Computed values

Q: What does PBE0-D3(BJ)/SMD//B3LYP-D4 give for H$_3$O⁺-assisted cleavage of the Ge–O bond by HF in water for the Ge(OH)$_3$-OGeH$_3$ cluster model of GeO$_2$ (microsolvated by 3 additional H2O, c(preassociated etchant) = 1 mol/L, associative path) (remark: this method missed its lab check)?
A: The ΔG(separated reactants → reactant complex) at 25 °C is 13.5 kJ/mol, the Gibbs activation energy ΔG‡ of TS1 measured from the separate reactants (2 H transfers with formation of the Ge-F bond, 25 °C) is 38.8 kJ/mol, the Gibbs free energy of the first intermediate (adduct) relative to the separated reactants at 25 °C is 12.5 kJ/mol, the G(TS2, 2 H transfers) − G(separated reactants) at 25 °C is 19.6 kJ/mol, the relative Gibbs energy of the adduct INT2 (25 °C, separated reactants as zero) is 8.5 kJ/mol and the TS3 free energy vs. free reactants (Ge-O bond rupture, 25 °C) is 28.0 kJ/mol.

Task: estimate the DLPNO-CCSD(T)/CBS//B3LYP-D4 plus ωB97M-V/SMD solvation result for the oxidation of the Si–H bond in the silicon cluster model Si(SiH$_3$)$_3$–H by ClO⁻ in aqueous solution (stepwise oxidation mechanism, 3 additional explicit waters, etchant concentration 1 mol/L) (remark: this method missed its lab check).
Answer: ΔG(separated reactants → reactant complex) at 25 °C 40.5 kJ/mol, relative Gibbs energy of TS1 (Si-O formation, 25 °C, separated reactants taken as zero) 64.3 kJ/mol, ΔG(separated reactants → intermediate adduct) at 25 °C 60.3 kJ/mol, Gibbs energy of the second transition state relative to the separated reactants (H-O forms, Si-H breaks and O-Cl breaks, 25 °C) 92.5 kJ/mol and ΔG$_{PC}$ relative to isolated reactants (T = 25 °C) -357.6 kJ/mol

Task: estimate the r2SCAN-D4/SMD//B3LYP-D4 result for Ge-Sn bond breaking by OH⁻(aq) in GeSn modeled as a Ge(OH)$_3$-SnH$_3$ cluster (microsolvated by 3 extra waters, 1 mol/L etchant, associative route) (remark: this method missed its lab check).
Answer: ΔG(separated reactants → reactant complex) at 25 °C 2.2 kJ/mol, relative Gibbs energy of TS1 (Ge-O formation, 25 °C, separated reactants taken as zero) 26.7 kJ/mol, Gibbs free energy of the first intermediate (adduct) relative to the separated reactants at 25 °C 12.5 kJ/mol, ΔG‡(TS2) with respect to the separated reactants for Ge–Sn bond scission at 25 °C 40.9 kJ/mol, G(INT2) − G(separated reactants) at 25 °C (bond broken, new group on the center) 21.3 kJ/mol and Gibbs free energy change at 25 °C from the isolated reactants to the third transition state (transfer of hydrogen) 56.9 kJ/mol

Task: estimate the PBE0-D3(BJ)/SMD//B3LYP-D4 result for HF-mediated Si–N bond scission in the SiCN model cluster Si(NH$_2$)$_3$-N(CH$_3$)SiH$_3$ in water (microsolvated by 3 extra waters, 1 mol/L etchant, associative route) (remark: this method missed its lab check).
Answer: ΔG(separated reactants → reactant complex) at 25 °C -9.6 kJ/mol, relative Gibbs energy of TS1 (Si-F formation, 25 °C, separated reactants taken as zero) 17.0 kJ/mol, Gibbs free energy of the first intermediate (adduct) relative to the separated reactants at 25 °C -37.1 kJ/mol, relative Gibbs energy of the adduct INT2 (25 °C, separated reactants as zero) 3.1 kJ/mol, Gibbs free energy change at 25 °C from the isolated reactants to the third transition state (transfer of hydrogen) 6.2 kJ/mol and Gibbs energy ΔG at 25 °C of the third intermediate (an adduct) referenced to infinitely separated reactants -10.5 kJ/mol

Task: estimate the ωB97M-V/C-PCM//B3LYP-D4 result for the aqueous cleavage of the Si-O bond of Si(CH3)3-OSiH3 (a cluster model of a low-k organosilicate) by F⁻ (3 further explicit waters, etchant at 1 mol/L, associative path) (remark: this method missed its lab check).
Answer: ΔG(separated reactants → reactant complex) at 25 °C 42.8 kJ/mol, relative Gibbs energy of TS1 (Si-F formation, 25 °C, separated reactants taken as zero) 83.8 kJ/mol, ΔG(separated reactants → intermediate adduct) at 25 °C 73.3 kJ/mol, ΔG‡(TS2) with respect to the separated reactants for Si–O bond scission at 25 °C 81.0 kJ/mol and ΔG$_{PC}$ relative to isolated reactants (T = 25 °C) 60.0 kJ/mol

Q: What does ωB97M-V/SMD//B3LYP-D4 give for aqueous Si-O bond breaking by two HF etchant molecules in the Si(CH$_3$)$_3$-OSiH$_3$ cluster model of low-k carbon-doped oxide (3 extra explicit H2O, [preassociated etchant] = 1 M, direct route, no adduct) (remark: this method missed its lab check)?
A: The ΔG(separated reactants → reactant complex) at 25 °C is 27.8 kJ/mol, the transition-state free energy at 25 °C for silicon–fluorine bond formation, silicon–oxygen bond cleavage and 5 hydrogen transfers, referenced to infinitely separated reactants is 88.3 kJ/mol and the ΔG$_{PC}$ relative to isolated reactants (T = 25 °C) is 16.5 kJ/mol.

Q: What does r2SCAN-D4/SMD//B3LYP-D4 give for F⁻ attack on a Si(OH)$_3$-OSiH$_3$ cluster representing SiO$_2$ with Si–O bond rupture in aqueous medium (microsolvated by 2 extra waters, 1 mol/L etchant, associative route) (remark: this method missed its lab check)?
A: The ΔG(separated reactants → reactant complex) at 25 °C is -13.1 kJ/mol, the relative Gibbs energy of TS1 (Si-F formation, 25 °C, separated reactants taken as zero) is 17.0 kJ/mol, the ΔG(separated reactants → intermediate adduct) at 25 °C is 5.3 kJ/mol, the ΔG‡(TS2) with respect to the separated reactants for Si–O bond scission at 25 °C is 32.8 kJ/mol and the ΔG$_{PC}$ relative to isolated reactants (T = 25 °C) is -1.3 kJ/mol.

Task: estimate the DLPNO-CCSD(T)/CBS//B3LYP-D4 plus ωB97M-V/SMD solvation result for F⁻ attack on a MoO$_2$(OH)-OMoO$_2$OH cluster representing MoO$_3$ with Mo–O bond rupture in aqueous medium (3 additional explicit H₂O, etchant at 1 mol L⁻¹, path starting with binding of the new group at the metal center) (remark: this method missed its lab check; includes the metal's uptake of water; the metal may hold too few waters; forms with a further bridge, which can be much lower, were left out).
Answer: ΔG(separated reactants → reactant complex) at 25 °C -16.3 kJ/mol, G(TS1) − G(separated reactants) for Mo–F bond formation with H transfer at 25 °C -1.1 kJ/mol, G$_{rel}$ of the intermediate after coordination of a new non-water ligand to the metal and before bond cleavage (25 °C, reference: separated reactants) -31.0 kJ/mol and ΔG$_{PC}$ relative to isolated reactants (T = 25 °C) -1.4 kJ/mol

Q: What does ωB97M-V/SMD//B3LYP-D4 give for the aqueous cleavage of the Ge-O bond of Ge(OH)3-OGe(OH)3 (a cluster model of GeO2) by acid hydrolysis with H3O⁺ (3 further explicit waters, etchant at 1 mol/L, associative path) (remark: this method missed its lab check; probably too high, as the hydronium must stay beside the bond)?
A: The ΔG(separated reactants → reactant complex) at 25 °C is 28.6 kJ/mol, the Gibbs free energy of the first intermediate (adduct) relative to the separated reactants at 25 °C is 50.3 kJ/mol, the relative Gibbs energy of the adduct INT2 (25 °C, separated reactants as zero) is 46.8 kJ/mol, the Gibbs free energy change at 25 °C from the isolated reactants to the third transition state (transfer of hydrogen) is 54.9 kJ/mol, the Gibbs energy ΔG at 25 °C of the third intermediate (an adduct) referenced to infinitely separated reactants is 50.2 kJ/mol and the relative Gibbs energy of TS4 (Ge-O bond breaking, 25 °C, separated reactants set to zero) is 50.2 kJ/mol.

Task: estimate the r2SCAN-D4/SMD//B3LYP-D4 result for H$_3$PO$_4$-mediated Al–O bond scission in the Al$_2$O$_3$ model cluster Al(OH)$_2$(H$_2$O)-OAl(OH)$_2$(H$_2$O) in water (3 additional explicit H₂O, etchant at 1 mol L⁻¹, path starting with binding of the new group at the metal center) (remark: this method missed its lab check; includes the metal's uptake of water; the metal may hold too few waters; forms with a further bridge, which can be much lower, were left out).
Answer: ΔG(separated reactants → reactant complex) at 25 °C -26.6 kJ/mol, relative Gibbs energy of TS1 (Al-O formation, 25 °C, separated reactants taken as zero) -8.6 kJ/mol, G$_{rel}$ of the intermediate after coordination of a new non-water ligand to the metal and before bond cleavage (25 °C, reference: separated reactants) -69.5 kJ/mol, ΔG‡(TS2) with respect to the separated reactants for Al–O bond scission at 25 °C -21.7 kJ/mol and ΔG$_{PC}$ relative to isolated reactants (T = 25 °C) -51.9 kJ/mol

Q: What does PBE0-D3(BJ)/SMD//B3LYP-D4 give for F⁻ attack on a Si(OH)$_3$-OSi(OH)$_3$ cluster representing SiO$_2$ with Si–O bond rupture in aqueous medium (1 further explicit water, etchant at 1 mol/L, associative path) (remark: this method missed its lab check; with so few waters the separated reactants lie too high, so the etchant seems too reactive)?
A: The ΔG(separated reactants → reactant complex) at 25 °C is -40.7 kJ/mol, the relative Gibbs energy of TS1 (Si-F formation, 25 °C, separated reactants taken as zero) is -4.3 kJ/mol, the ΔG(separated reactants → intermediate adduct) at 25 °C is -23.2 kJ/mol, the ΔG‡(TS2) with respect to the separated reactants for Si–O bond scission at 25 °C is 12.0 kJ/mol and the ΔG$_{PC}$ relative to isolated reactants (T = 25 °C) is -15.9 kJ/mol.

Task: estimate the ωB97M-V/C-PCM//B3LYP-D4 result for the aqueous cleavage of the Si-O bond of Si(OH)F2-OSiH3 (a cluster model of SiO2) by F⁻ with NH4⁺ (3 further explicit waters, etchant at 1 mol/L, its parts already together, associative path) (remark: this method missed its lab check).
Answer: ΔG(separated reactants → reactant complex) at 25 °C 9.0 kJ/mol, relative Gibbs energy of TS1 (Si-F formation, 25 °C, separated reactants taken as zero) 17.4 kJ/mol, Gibbs free energy of the first intermediate (adduct) relative to the separated reactants at 25 °C -12.9 kJ/mol, Gibbs energy of the Si–O bond-forming transition state (TS2) at 25 °C measured from the reactants at infinite separation 17.1 kJ/mol, relative Gibbs energy of the adduct INT2 (25 °C, separated reactants as zero) 11.0 kJ/mol and Gibbs free energy of TS3 (3 H transfers) relative to the separated reactants at 25 °C 55.3 kJ/mol

Task: estimate the r2SCAN-D4/SMD//B3LYP-D4 result for breaking of the Ta–O bond in the Ta$_2$O$_5$ model compound TaO(OH)$_2$-OTaO(OH)$_2$ by ethanoic acid under aqueous conditions (3 additional explicit H₂O, etchant at 1 mol L⁻¹, path starting with binding of the new group at the metal center) (remark: this method missed its lab check; includes the metal's uptake of water; the metal may hold too few waters; forms with a further bridge, which can be much lower, were left out).
Answer: ΔG(separated reactants → reactant complex) at 25 °C -63.2 kJ/mol, relative Gibbs energy of TS1 (Ta-O formation, 25 °C, separated reactants taken as zero) -57.7 kJ/mol, relative Gibbs energy of intermediate 1 (bond intact, new group other than H2O on the metal center, 25 °C, separated reactants = 0) -103.4 kJ/mol, Gibbs free energy of the second transition state (H transfer) relative to the separated reactants at 25 °C -95.8 kJ/mol, Gibbs free energy of the second intermediate (bond intact, new non-water ligand on the metal) relative to the separated reactants at 25 °C -91.6 kJ/mol and TS3 free energy vs. free reactants (Ta-O bond rupture, 25 °C) -30.4 kJ/mol

Q: What does ωB97M-V/C-PCM//B3LYP-D4 give for Si-H scission by OH⁻ (aq., SiH$_2$(GeH$_3$)-H cluster for SiGe) (microsolvated by 3 extra waters, 1 mol/L etchant, associative route) (remark: this method missed its lab check)?
A: The ΔG(separated reactants → reactant complex) at 25 °C is 39.7 kJ/mol, the relative Gibbs energy of TS1 (Si-O formation, 25 °C, separated reactants taken as zero) is 46.1 kJ/mol, the Gibbs free energy of the first intermediate (adduct) relative to the separated reactants at 25 °C is 10.4 kJ/mol, the ΔG‡(TS2) with respect to the separated reactants for Si–H bond scission at 25 °C is 65.2 kJ/mol, the G(INT2) − G(separated reactants) at 25 °C (bond broken, new group on the center) is 52.0 kJ/mol and the ΔG$_{PC}$ relative to isolated reactants (T = 25 °C) is -64.1 kJ/mol.

Task: estimate the LC-ωPBE-D3(BJ)/SMD//B3LYP-D4 result for H$_3$O⁺-promoted hydrolysis of the B-F bond of [B(OH)$_3$-F]⁻ in water (3 extra explicit H2O, [etchant] = 1 M, dissociative mechanism) (remark: this method missed its lab check).
Answer: ΔG(separated reactants → reactant complex) at 25 °C -8.3 kJ/mol, Gibbs energy of the first transition state relative to the separated reactants (B-F breaks and H transfer, 25 °C) 35.4 kJ/mol, free energy of the bond-cleaved intermediate (no replacement group bound) with respect to the isolated reactants at 25 °C -4.5 kJ/mol, G(TS2) − G(separated reactants) for the B–O bond-forming and H-transfer step at 25 °C 27.8 kJ/mol and ΔG$_{PC}$ relative to isolated reactants (T = 25 °C) 13.6 kJ/mol

Q: What does ωB97M-V/SMD//B3LYP-D4 give for the rupture of the Si–N linkage upon HF$_2$⁻ attack on Si(NH$_2$)$_2$(OH)–NH$_2$ (a molecular model of silicon nitride) in aqueous media (microsolvated by 3 extra waters, 1 mol/L etchant, associative route) (remark: this method missed its lab check)?
A: The ΔG(separated reactants → reactant complex) at 25 °C is 11.4 kJ/mol, the relative Gibbs energy of TS1 (Si-F formation, 25 °C, separated reactants taken as zero) is 33.9 kJ/mol, the Gibbs free energy of the first intermediate (adduct) relative to the separated reactants at 25 °C is -22.4 kJ/mol, the relative Gibbs energy of the adduct INT2 (25 °C, separated reactants as zero) is -32.6 kJ/mol, the ΔG‡(TS2) with respect to the separated reactants for Si–N bond scission at 25 °C is -20.7 kJ/mol and the ΔG$_{PC}$ relative to isolated reactants (T = 25 °C) is -24.7 kJ/mol.

Q: What does ωB97M-V/C-PCM//B3LYP-D4 give for Si(OSiH$_3$)$_2$(CH$_3$)–OSiH$_3$ + H$_2$F$_3$⁻(aq) (Si–O cleavage, low-k SiCOH cluster model) (microsolvated by 3 extra waters, 1 mol/L etchant, associative route) (remark: this method missed its lab check)?
A: The ΔG(separated reactants → reactant complex) at 25 °C is 43.8 kJ/mol, the relative Gibbs energy of TS1 (Si-F formation, 25 °C, separated reactants taken as zero) is 74.9 kJ/mol, the ΔG(separated reactants → intermediate adduct) at 25 °C is 73.8 kJ/mol and the ΔG$_{PC}$ relative to isolated reactants (T = 25 °C) is 38.1 kJ/mol.

Task: estimate the r2SCAN-D4/SMD//B3LYP-D4 result for F⁻ attack on a GeH$_3$-SiH$_3$ cluster representing SiGe with Ge–Si bond rupture in aqueous medium (3 extra explicit H2O, [etchant] = 1 M, direct route, no adduct) (remark: this method missed its lab check).
Answer: ΔG(separated reactants → reactant complex) at 25 °C 32.7 kJ/mol, Gibbs energy of the first intermediate relative to the separated reactants (with the bond broken and a new group on the center, 25 °C) 164.2 kJ/mol, G(INT2) − G(separated reactants) at 25 °C (bond broken, new group on the center) 154.7 kJ/mol, Gibbs free energy change at 25 °C from the isolated reactants to the third transition state (transfer of hydrogen) 154.2 kJ/mol and ΔG$_{PC}$ relative to isolated reactants (T = 25 °C) 46.6 kJ/mol

Task: estimate the ωB97M-V/SMD//B3LYP-D4 result for SiF$_3$–CH$_3$ + HF$_2$⁻(aq) (Si–C cleavage, low-k SiCOH cluster model) (microsolvated by 6 extra waters, 1 mol/L etchant, associative route) (remark: this method missed its lab check).
Answer: ΔG(separated reactants → reactant complex) at 25 °C 32.2 kJ/mol, Gibbs free energy of the first intermediate (adduct) relative to the separated reactants at 25 °C 10.2 kJ/mol, G(TS2) − G(separated reactants) for the Si–F bond-forming and H-transfer step at 25 °C 33.2 kJ/mol, relative Gibbs energy of the adduct INT2 (25 °C, separated reactants as zero) 22.1 kJ/mol, Gibbs energy of the third transition state relative to the separated reactants (Si-C breaks and H transfer, 25 °C) 112.5 kJ/mol and ΔG$_{PC}$ relative to isolated reactants (T = 25 °C) -89.5 kJ/mol

Q: What does ωB97M-V/C-PCM//B3LYP-D4 give for the wet-chemical oxidation of SiGe by aqueous peracetic acid as modeled at the Si-H bond of the SiH$_2$(GeH$_3$)-H cluster (stepwise oxidation mechanism, 3 additional explicit waters, etchant concentration 1 mol/L) (remark: this method missed its lab check)?
A: The ΔG(separated reactants → reactant complex) at 25 °C is 36.7 kJ/mol, the ΔG(separated reactants → intermediate adduct) at 25 °C is 94.3 kJ/mol, the Gibbs free energy change from the separate reactants to transition state 2 (O–H bond formation, Si–H and O–O bond rupture, H transfer) at 25 °C is 145.8 kJ/mol and the ΔG$_{PC}$ relative to isolated reactants (T = 25 °C) is -390.4 kJ/mol.

Task: estimate the ωB97M-V/C-PCM//B3LYP-D4 result for the aqueous cleavage of the Ge-Ge bond of GeH2(GeH3)-GeH3 (a cluster model of germanium) by OH⁻ (3 further explicit waters, etchant at 1 mol/L, direct path with no adduct) (remark: this method missed its lab check).
Answer: ΔG(separated reactants → reactant complex) at 25 °C 45.7 kJ/mol, Gibbs free energy change from the separated reactants to the bond-cleaved intermediate bearing a new group on the central atom at 25 °C 79.4 kJ/mol, Gibbs free energy of the second transition state (H transfer) relative to the separated reactants at 25 °C 101.6 kJ/mol and ΔG$_{PC}$ relative to isolated reactants (T = 25 °C) 39.8 kJ/mol

Task: estimate the LC-ωPBE-D3(BJ)/SMD//B3LYP-D4 result for F⁻-mediated Si–Si scission of SiH$_2$(OH)-Si(SiH$_3$)$_2$GeH$_3$ (a cluster representing SiGe) in aqueous medium (microsolvated by 3 extra waters, 1 mol/L etchant, associative route) (remark: this method missed its lab check).
Answer: ΔG(separated reactants → reactant complex) at 25 °C 21.6 kJ/mol, relative Gibbs energy of TS1 (Si-F formation, 25 °C, separated reactants taken as zero) 44.3 kJ/mol, Gibbs free energy of the first intermediate (adduct) relative to the separated reactants at 25 °C 38.6 kJ/mol, G(INT2) − G(separated reactants) at 25 °C (bond broken, new group on the center) 44.4 kJ/mol, Gibbs free energy change at 25 °C from the isolated reactants to the third transition state (transfer of hydrogen) 48.5 kJ/mol and ΔG$_{PC}$ relative to isolated reactants (T = 25 °C) -30.1 kJ/mol

Q: What does r2SCAN-D4/SMD//B3LYP-D4 give for the aqueous reaction Si(OH)$_3$-NH$_2$ + F⁻ (Si–N cleavage, SiN_x cluster model) (1 further explicit water, etchant at 1 mol/L, associative path) (remark: this method missed its lab check; with so few waters the separated reactants lie too high, so the etchant seems too reactive)?
A: The ΔG(separated reactants → reactant complex) at 25 °C is -17.7 kJ/mol, the relative Gibbs energy of TS1 (Si-F formation, 25 °C, separated reactants taken as zero) is 6.2 kJ/mol, the Gibbs free energy of the first intermediate (adduct) relative to the separated reactants at 25 °C is -8.4 kJ/mol, the Gibbs free energy of the second transition state (H transfer) relative to the separated reactants at 25 °C is 0.1 kJ/mol, the relative Gibbs energy of the adduct INT2 (25 °C, separated reactants as zero) is -3.3 kJ/mol and the Gibbs energy ΔG at 25 °C of the third intermediate (an adduct) referenced to infinitely separated reactants is -10.7 kJ/mol.

Task: estimate the ωB97M-V/SMD//B3LYP-D4 result for the aqueous oxidation of the Si-H bond of Si(SiH3)2F-H (a cluster model of silicon) by peracetic acid (3 further explicit waters, etchant at 1 mol/L, multistep oxidation) (remark: this method missed its lab check).
Answer: ΔG(separated reactants → reactant complex) at 25 °C 23.0 kJ/mol, Gibbs activation energy ΔG‡ of TS1 measured from the separate reactants (2 H transfers with formation of the Si-O bond, 25 °C) 41.4 kJ/mol, ΔG(separated reactants → intermediate adduct) at 25 °C 37.9 kJ/mol, Gibbs free energy change from the separate reactants to transition state 2 (O–H bond formation, Si–H and O–O bond rupture, H transfer) at 25 °C 87.1 kJ/mol and ΔG$_{PC}$ relative to isolated reactants (T = 25 °C) -421.4 kJ/mol

Task: estimate the DLPNO-CCSD(T)/CBS//B3LYP-D4 plus ωB97M-V/SMD solvation result for P–F bond rupture in [PH(O)$_2$-F]⁻ on reaction with OH⁻ under aqueous conditions (3 extra explicit H2O, [etchant] = 1 M, direct route, no adduct) (remark: this method missed its lab check; continuum solvation is poor at so high a charge).
Answer: ΔG(separated reactants → reactant complex) at 25 °C 29.0 kJ/mol, activation free energy with respect to the isolated reactants at 25 °C (P–O formation with P–F scission) 90.2 kJ/mol and ΔG$_{PC}$ relative to isolated reactants (T = 25 °C) -38.4 kJ/mol

Q: What does ωB97M-V/SMD//B3LYP-D4 give for the aqueous cleavage of the Si-C bond of Si(OH)3-CH2Cl (a cluster model of a low-k film, as made or after a plasma) by water (extra explicit H2O: 3, medium: pure water, mechanism: associative) (remark: this method missed its lab check)?
A: The ΔG(separated reactants → reactant complex) at 25 °C is 7.5 kJ/mol, the ΔG(separated reactants → intermediate adduct) at 25 °C is 54.7 kJ/mol, the relative Gibbs energy of TS2 at 25 °C (Si-C cleavage and 2 H transfers, separated reactants = 0) is 170.8 kJ/mol and the ΔG$_{PC}$ relative to isolated reactants (T = 25 °C) is -86.4 kJ/mol.

Q: What does LC-ωPBE-D3(BJ)/SMD//B3LYP-D4 give for HCl-mediated In–O bond scission in the In$_2$O$_3$ model cluster InF$_2$(H$_2$O)-OIn(OH)$_2$(H$_2$O) in water (via initial addition of the incoming ligand to the metal, 1 M etchant as a preformed complex, 3 added explicit waters) (remark: this method missed its lab check; includes the metal's uptake of water; the metal may hold too few waters; forms with a further bridge, which can be much lower, were left out)?
A: The ΔG(separated reactants → reactant complex) at 25 °C is -104.3 kJ/mol, the relative Gibbs energy of TS1 (In-Cl formation, 25 °C, separated reactants taken as zero) is -56.7 kJ/mol, the G$_{rel}$ of the intermediate after coordination of a new non-water ligand to the metal and before bond cleavage (25 °C, reference: separated reactants) is -113.8 kJ/mol, the ΔG‡(TS2) with respect to the separated reactants for In–O bond scission at 25 °C is -64.0 kJ/mol and the ΔG$_{PC}$ relative to isolated reactants (T = 25 °C) is -78.2 kJ/mol.

Task: estimate the PBE0-D3(BJ)/SMD//B3LYP-D4 result for the aqueous cleavage of the Sn-O bond of Sn(CH3)(OH)2-OSn(OH)2CH3 (a cluster model of a tin-oxo resist) by H3PO4 (3 further explicit waters, etchant at 1 mol/L, a path on which the metal first binds the new group) (remark: this method missed its lab check; includes the metal's uptake of water; the metal may hold too few waters; forms with a further bridge, which can be much lower, were left out).
Answer: ΔG(separated reactants → reactant complex) at 25 °C -26.0 kJ/mol, relative Gibbs energy of intermediate 1 (bond intact, new group other than H2O on the metal center, 25 °C, separated reactants = 0) -22.2 kJ/mol, G(TS2, 3 H transfers) − G(separated reactants) at 25 °C -17.3 kJ/mol, Gibbs free energy of the second intermediate (bond intact, new non-water ligand on the metal) relative to the separated reactants at 25 °C -37.1 kJ/mol and ΔG$_{PC}$ relative to isolated reactants (T = 25 °C) -33.8 kJ/mol

Q: What does LC-ωPBE-D3(BJ)/SMD//B3LYP-D4 give for H$_3$PO$_4$-mediated Ge–Si bond scission in the SiGe model cluster Ge(SiH$_3$)(OH)$_2$-SiH$_3$ in water (3 extra explicit H2O, [etchant] = 1 M, direct route, no adduct) (remark: this method missed its lab check)?
A: The ΔG(separated reactants → reactant complex) at 25 °C is 14.8 kJ/mol, the Gibbs free energy change from the separated reactants to the bond-cleaved intermediate bearing a new group on the central atom at 25 °C is 161.4 kJ/mol, the G(TS2, 2 H transfers) − G(separated reactants) at 25 °C is 163.3 kJ/mol and the ΔG$_{PC}$ relative to isolated reactants (T = 25 °C) is -7.8 kJ/mol.

Q: What does LC-ωPBE-D3(BJ)/SMD//B3LYP-D4 give for the aqueous Si(CH$_2$SiH$_3$)(OH)$_2$-CH$_2$SiH$_3$ + F⁻ reaction (Si-C cleavage, SiC or SiCO cluster model) (microsolvated by 3 extra waters, 1 mol/L etchant, associative route) (remark: this method missed its lab check)?
A: The ΔG(separated reactants → reactant complex) at 25 °C is 24.6 kJ/mol, the relative Gibbs energy of TS1 (Si-F formation, 25 °C, separated reactants taken as zero) is 57.6 kJ/mol, the ΔG(separated reactants → intermediate adduct) at 25 °C is 58.0 kJ/mol, the Gibbs free energy of TS2 (Si–C bond cleavage with H transfer) relative to the separated reactants at 25 °C is 162.4 kJ/mol and the ΔG$_{PC}$ relative to isolated reactants (T = 25 °C) is -41.1 kJ/mol.

Task: estimate the r2SCAN-D4/SMD//B3LYP-D4 result for the aqueous oxidation of the Ge-Si bond of Ge(SiH3)F2-SiH3 (a cluster model of SiGe) by H2O2 (3 further explicit waters, etchant at 1 mol/L, multistep oxidation) (remark: this method missed its lab check).
Answer: ΔG(separated reactants → reactant complex) at 25 °C 20.1 kJ/mol, Gibbs energy of the first transition state relative to the separated reactants (Si-O forms, Ge-Si breaks and H transfer, 25 °C) 49.5 kJ/mol, free energy of the bond-cleaved intermediate (no replacement group bound) with respect to the isolated reactants at 25 °C 32.2 kJ/mol and Gibbs energy of the second transition state relative to the separated reactants (Ge-O forms, O-O breaks and H transfer, 25 °C) 43.7 kJ/mol

Task: estimate the PBE0-D3(BJ)/SMD//B3LYP-D4 result for the aqueous cleavage of the B-O bond of B(OH)2-OSi(OH)3 (a cluster model of borosilicate glass) by OH⁻ with N(CH3)4⁺ (3 further explicit waters, etchant at 1 mol/L, its parts already together, associative path) (remark: this method missed its lab check).
Answer: ΔG(separated reactants → reactant complex) at 25 °C -33.9 kJ/mol, G(TS1) − G(separated reactants) for B–O bond formation with H transfer at 25 °C 4.3 kJ/mol, ΔG(separated reactants → intermediate adduct) at 25 °C -31.0 kJ/mol, ΔG‡(TS2) with respect to the separated reactants for B–O bond scission at 25 °C 6.4 kJ/mol and ΔG$_{PC}$ relative to isolated reactants (T = 25 °C) -35.3 kJ/mol